Calculated properties

GaAs in F-43m, cubic, interstitial O at the Ga core of the 90° Shockley partial, Burgers vector 1/6⟨112⟩, line along ⟨110⟩, glide plane (111), core structure: glide set, with the double-period reconstruction, one defect per 16.0 Å of line / HSE06 on r2SCAN geometries (remark: the same calculation in r2SCAN missed its lab check in Si) / binding energy to the dislocation in charge state 0 (positive = attractive) 1.37 eV
Si in Fd-3m, cubic, Mo on Si's site at the 90° Shockley partial, Burgers vector 1/6⟨112⟩, line along ⟨110⟩, glide plane (111), core structure: glide set, with the single-period reconstruction, one defect per 15.4 Å of line / r²SCAN (remark: this method missed its lab check) / Eb to the dislocation (Eb > 0 attractive), EF − E_VBM = 0.08 eV 1.06 eV / Eb to the dislocation (Eb > 0 attractive), EF − E_VBM = 0.59 eV 1.27 eV
BAs in F-43m, cubic, Si on B's site at the As core of the 30° Shockley partial, Burgers vector 1/6⟨112⟩, line along ⟨110⟩, glide plane (111), core structure: glide set, with its core atoms paired along the line, one defect per 13.5 Å of line / r²SCAN (remark: this method missed its lab check in Si; includes the potential of a charged line, which depends on the cell) / binding energy to the dislocation in charge state +1 (positive = attractive) 0.38 eV
GaP in F-43m, cubic, Te on P's site at the Ga core of the Lomer edge dislocation, Burgers vector 1/2⟨110⟩, line along ⟨110⟩, glide plane (001), core structure: 5/7 ring, one defect per 15.4 Å of line / HSE06 on r2SCAN geometries (remark: the same calculation in r2SCAN missed its lab check in Si; includes the potential of a charged line, which depends on the cell; the crystal between the cell's cores is strongly sheared) / binding energy to the dislocation in charge state +1 (positive = attractive) 1.27 eV
CdTe in F-43m, cubic, Na on Cd's site at the Te core of the 30° Shockley partial, 1/6⟨112⟩ Burgers vector, ⟨110⟩ line direction, (111) glide plane, lowest-energy core among those tried, defects 18.5 Å apart along the line / dielectric-dependent r2SCAN hybrid on r2SCAN geometries (remark: the same calculation in r2SCAN missed its lab check in Si; the core shifts or is rebuilt, so it depends on the defects' spacing; includes the potential of a charged line, which depends on the cell) / Eb to the dislocation, attraction positive, EF − E_VBM = 57% of Eg, q = +1 at the core and -1 in the bulk 0.37 eV
Rh in Fm-3m, cubic, Y on Rh's site at the 1/2⟨110⟩ edge dislocation, 1/2⟨110⟩(111) slip system, dislocation line along ⟨112⟩, one defect every 9.3 Å along the dislocation / RPBE on PBEsol geometries (remark: the same calculation in r2SCAN missed its lab check in other metals) / defect–dislocation binding energy, positive for attraction 1.12 eV
Co in P6_3/mmc, hexagonal, Pt on Co's site at the basal ⟨a⟩ edge dislocation, slip vector 1/3⟨11-20⟩, slip plane (0001), line sense along ⟨1-100⟩, linear defect density 1 per 8.7 Å / RPBE (remark: the same calculation in r2SCAN missed its lab check in other metals) / defect–dislocation binding energy, positive for attraction 0.25 eV
InP in F-43m, cubic, Si on P's site at the In core of the 90° Shockley partial, Burgers vector 1/6⟨112⟩, line along ⟨110⟩, glide plane (111), core structure: glide set, with the double-period reconstruction, one defect per 16.7 Å of line / HSE06 on r2SCAN geometries (remark: the same calculation in r2SCAN missed its lab check in Si; includes the potential of a charged line, which depends on the cell) / Eb to the dislocation (Eb > 0 attractive), EF − E_VBM = 0.82 eV 0.80 eV / Eb to the dislocation (Eb > 0 attractive), EF − E_VBM = 1.35 eV 0.26 eV
SiC in F-43m, cubic, Mg on Si's site at the C core of the 90° Shockley partial, Burgers vector 1/6⟨112⟩, line along ⟨110⟩, glide plane (111), core structure: glide set, with the double-period reconstruction, one defect per 12.3 Å of line / r²SCAN (remark: this method missed its lab check in Si) / Eb to the dislocation (Eb > 0 attractive), EF − E_VBM = 0.52 eV 1.88 eV / Eb to the dislocation (Eb > 0 attractive), EF − E_VBM = 1.72 eV 1.10 eV
Ge in Fd-3m, cubic, interstitial H at the 90° Shockley partial, Burgers vector 1/6⟨112⟩, line along ⟨110⟩, glide plane (111), core structure: glide set, with the single-period reconstruction, one defect per 16.1 Å of line / r²SCAN (remark: this method missed its lab check in Si; the clean core has a lower form, which was corrected for) / Eb to the dislocation (Eb > 0 attractive), EF at midgap, q_core = -1, q_bulk = +1 0.96 eV / binding energy to the dislocation in charge state -1 (positive = attractive) 1.20 eV
BN in F-43m, cubic, Ni on B's site at the perfect screw dislocation, b = 1/2⟨110⟩, line direction ⟨110⟩, lowest-energy core structure found, one defect per 10.2 Å of line / r²SCAN (remark: this method missed its lab check in Si) / Eb to the dislocation (Eb > 0 attractive), EF − E_VBM = 1.66 eV 1.88 eV / Eb to the dislocation (Eb > 0 attractive), EF − E_VBM = 3.68 eV 2.07 eV
GaSb in F-43m, Zn on Ga's site at the Sb core of the 90° Shockley partial, Burgers vector 1/6⟨112⟩, line along ⟨110⟩, glide plane (111), core structure: glide set, with the double-period reconstruction, one defect per 17.3 Å of line / HSE06 on r2SCAN geometries (remark: the same calculation in r2SCAN missed its lab check in Si; includes the potential of a charged line, which depends on the cell; an electronic state is unsure) / binding energy to the dislocation in charge state -1 (positive = attractive) 0.45 eV
AlSb in F-43m, cubic, O on Sb's site at the Sb core of the 30° Shockley partial, Burgers vector 1/6⟨112⟩, line along ⟨110⟩, glide plane (111), core structure: glide set, with its core atoms paired along the line, one defect per 17.5 Å of line / r²SCAN (remark: this method missed its lab check in Si; includes the potential of a charged line, which depends on the cell) / Eb to the dislocation (Eb > 0 attractive), EF − E_VBM = 0.14 eV 1.16 eV / Eb to the dislocation (Eb > 0 attractive), EF − E_VBM = 0.78 eV 1.95 eV
Pt in Fm-3m, cubic, Nb on Pt's site at the 1/2⟨110⟩ edge dislocation, 1/2⟨110⟩(111) slip system, dislocation line along ⟨112⟩, one defect every 9.6 Å along the dislocation / RPBE on PBEsol geometries (remark: the same calculation in r2SCAN missed its lab check in other metals) / defect–dislocation binding energy, positive for attraction 0.06 eV
Al in Fm-3m, cubic, interstitial O at the 1/2⟨110⟩ 60° dislocation, 1/2⟨110⟩(111) slip system, dislocation line along ⟨110⟩, one defect every 8.5 Å along the dislocation / r2SCAN on PBEsol geometries (remark: this method missed its lab check) / defect–dislocation binding energy, positive for attraction 0.21 eV
C in Fd-3m, cubic, interstitial B at the Lomer edge dislocation, Burgers vector 1/2⟨110⟩, line along ⟨110⟩, glide plane (001), core structure: 5/7 ring, one defect per 10.1 Å of line / HSE06 on r2SCAN geometries (remark: the same calculation in r2SCAN missed its lab check in Si; the crystal between the cell's cores is strongly sheared) / Eb to the dislocation (Eb > 0 attractive), EF − E_VBM = 0.03 eV 6.22 eV / Eb to the dislocation (Eb > 0 attractive), EF − E_VBM = 4.49 eV 8.42 eV
AlAs in F-43m, cubic, Cu on Al's site at the As core of the 90° Shockley partial, Burgers vector 1/6⟨112⟩, line along ⟨110⟩, glide plane (111), core structure: glide set, with the double-period reconstruction, one defect per 16.1 Å of line / HSE06 on r2SCAN geometries (remark: the same calculation in r2SCAN missed its lab check in Si; includes the potential of a charged line, which depends on the cell) / Eb to the dislocation (Eb > 0 attractive), EF − E_VBM = 0.77 eV 1.13 eV / Eb to the dislocation (Eb > 0 attractive), EF − E_VBM = 1.45 eV 1.40 eV
Ag in Fm-3m, interstitial He at the 1/2⟨110⟩ edge dislocation, Burgers vector 1/2⟨110⟩, line along ⟨112⟩, glide plane (111), one defect per 9.9 Å of line / RPBE on PBEsol geometries (remark: the same calculation in r2SCAN missed its lab check) / defect–dislocation binding energy, positive for attraction 0.74 eV
AlN in P6_3mc, hexagonal, H on N's site at the threading mixed (a+c) dislocation, Burgers vector b = 1/3⟨11-23⟩, ξ ∥ [0001], glide plane (1-100), most stable core structure found, defect spacing of 10.0 Å along the dislocation line / dielectric-dependent r2SCAN hybrid on r2SCAN geometries (remark: the same calculation in r2SCAN missed its lab check in Si; the core shifts or is rebuilt, so it depends on the defects' spacing; may not be converged with the cell's size) / binding energy to the dislocation in charge state +2 (positive = attractive) 3.60 eV
GaN in P6_3mc, hexagonal, interstitial Li at the threading edge (a-type) dislocation, Burgers vector 1/3⟨11-20⟩, line along [0001], glide plane (1-100), core structure: 8 ring, one defect per 10.4 Å of line / HSE06 on r2SCAN geometries (remark: the same calculation in r2SCAN missed its lab check in Si; the clean core has a lower form, which was corrected for; the core shifts or is rebuilt, so it depends on the defects' spacing) / binding energy to the dislocation in charge state +1 (positive = attractive) 2.18 eV
ZnSe in F-43m, cubic, Cu on Zn's site at the perfect screw dislocation, b = 1/2⟨110⟩, line direction ⟨110⟩, lowest-energy core structure found, one defect per 16.0 Å of line / HSE06 on r2SCAN geometries (remark: the same calculation in r2SCAN missed its lab check in Si) / Eb to the dislocation (Eb > 0 attractive), EF − E_VBM = 0.13 eV 0.93 eV / Eb to the dislocation (Eb > 0 attractive), EF − E_VBM = 2.31 eV 0.27 eV
Ta in Im-3m, Si on Ta's site at the 1/2⟨111⟩ 71° mixed dislocation, Burgers vector 1/2⟨111⟩, line along ⟨111⟩, glide plane (110), one defect per 8.5 Å of line / RPBE on PBEsol geometries (remark: the same calculation in r2SCAN missed its lab check) / defect–dislocation binding energy, positive for attraction 1.16 eV